Calculated properties

Calculations on ScInF6 (R-3) with DFT-HSE06 yield a calculated band gap of 8.37 eV.

With DFT-HSE06, we obtain for SnOF2 (Pca2_1) a calculated band gap of 4.15 eV.